Task: estimate the r²SCAN+rVV10 result for Li$_{6}$Si (space group R$\bar{3}$m, No. 166).
Answer: density of states within about 0.2 eV of the Fermi energy 0.261 states/eV per atom

Q: What does MS-PBEl give for KCu4S3 (space group P4/mmm) (+2% biaxial strain in the (001) plane, other dimensions held)?
A: The density of states within about 0.2 eV of the Fermi energy is 0.530 states/eV per atom.

Task: estimate the r2SCAN result for Sc2FeCo3 (space group R-3m) (+0.8% biaxial strain in the (0001) plane).
Answer: density of states within about 0.2 eV of the Fermi energy 0.662 states/eV per atom, spin polarisation near the Fermi level -48.83 % and max. atomic spin moment m$_{s}$ 2.638 Bohr magnetons

Q: What does r2SCAN give for W2Hf2C3 (space group C2/m)?
A: The density of states within about 0.2 eV of the Fermi energy is 0.382 states/eV per atom.

Q: What does LDA give for TiCo$_{2}$NiSi$_{5}$ (space group P3m1, No. 156)?
A: The density of states within about 0.2 eV of the Fermi energy is 0.388 states/eV per atom.

Q: What does PBEsol give for YAg$_{3}$Al$_{2}$ (space group Cmmm, No. 65)?
A: The density of states within about 0.2 eV of the Fermi energy is 0.394 states/eV per atom.

Q: What does PBEsol give for Hf$_{3}$Zr$_{3}$PdSb$_{2}$ (space group P$\bar{6}$2m, No. 189) (+3% biaxial strain in the (0001) plane)?
A: The density of states within about 0.2 eV of the Fermi energy is 0.551 states/eV per atom, the strain energy E$_{s}$ is 26.36 meV per atom and the mean in-plane normal stress in the tension-positive convention is 6.571 GPa.

Task: estimate the r2SCAN result for Ti$_{2}$Cu$_{7}$ (space group Fmmm, No. 69).
Answer: density of states within about 0.2 eV of the Fermi energy 0.637 states/eV per atom

Task: estimate the r2SCAN result for WN (space group I4$_{1}$md, No. 109).
Answer: density of states within about 0.2 eV of the Fermi energy 0.353 states/eV per atom and Fermi velocity averaged over the Fermi surface 6.181 10⁵ m/s

Task: estimate the PBEsol result for Mo$_{3}$NP (space group Cmcm, No. 63) (on the lattice of Cr3NP).
Answer: density of states within about 0.2 eV of the Fermi energy 0.516 states/eV per atom

Q: What does LDA give for B4N2PSb (space group Cm) (-1% biaxial strain in the (100) plane)?
A: The density of states within about 0.2 eV of the Fermi energy is 0.127 states/eV per atom.

Q: What does PBEsol give for Ag$_{7}$Pb (space group Fm$\bar{3}$m, No. 225)?
A: The density of states within about 0.2 eV of the Fermi energy is 0.280 states/eV per atom.

Q: What does TASK give for TaNbPtS6 (space group Cm)?
A: The density of states within about 0.2 eV of the Fermi energy is 0.412 states/eV per atom.

Q: What does r2SCAN give for Ti$_{4}$MoCu$_{3}$ (space group P4/mmm, No. 123) (-2.4% uniaxial strain along [100], other dimensions held)?
A: The density of states within about 0.2 eV of the Fermi energy is 0.779 states/eV per atom, the spin polarisation near the Fermi level is 1.36 %, the max. atomic spin moment m$_{s}$ is 0.746 Bohr magnetons, the strain energy E$_{s}$ is 6.317 meV per atom and the uniaxial tensile stress (negative in compression) is -5.218 GPa.

Q: What does PBEsol give for Ba$_{2}$In$_{5}$Al$_{3}$ (space group P$\bar{4}$m2, No. 115) (at 1.5 GPa) (remark: doubtful)?
A: The density of states within about 0.2 eV of the Fermi energy is 0.263 states/eV per atom.

Q: What does r²SCAN+rVV10 give for TaMo$_{3}$Ir$_{2}$Co$_{2}$ (space group Fmm2, No. 42)?
A: The density of states within about 0.2 eV of the Fermi energy is 0.685 states/eV per atom.

Task: estimate the LDA result for Ti$_{2}$AlN (space group P6$_{3}$/mmc, No. 194) (-0.8% uniaxial strain along [0001]).
Answer: density of states within about 0.2 eV of the Fermi energy 0.461 states/eV per atom

Q: What does HSE06 give for Pt5Au3 (space group R-3m) (remark: doubtful)?
A: The density of states within about 0.2 eV of the Fermi energy is 0.535 states/eV per atom.

Task: estimate the HSE06 result for Pt$_{2}$Si$_{3}$ (space group P6$_{3}$/mmc, No. 194) (+3% biaxial strain in the (10-10) plane).
Answer: density of states within about 0.2 eV of the Fermi energy 0.230 states/eV per atom

Task: estimate the LDA result for Hf4Se (space group Pm-3m).
Answer: density of states within about 0.2 eV of the Fermi energy 0.758 states/eV per atom

Q: What does N12 give for CaLaPt2Si4 (space group Amm2) (on the lattice of CaLaNi2Si4)?
A: The density of states within about 0.2 eV of the Fermi energy is 0.340 states/eV per atom.

Task: estimate the HSE06 result for Lu$_{4}$AsTe$_{3}$ (space group Cmmm, No. 65) (at 0.5 GPa).
Answer: density of states within about 0.2 eV of the Fermi energy 0.314 states/eV per atom

Task: estimate the PBEsol result for Al$_{5}$N$_{3}$PAs (space group Imm2, No. 44) (-1% biaxial strain in the (010) plane).
Answer: density of states within about 0.2 eV of the Fermi energy 0.042 states/eV per atom

Q: What does PBEsol give for Sc$_{4}$Fe (space group I4/m, No. 87) (+3% uniaxial strain along [001], other dimensions held)?
A: The density of states within about 0.2 eV of the Fermi energy is 1.095 states/eV per atom, the strain energy E$_{s}$ is 8.142 meV per atom and the uniaxial tensile stress (negative in compression) is 4.207 GPa.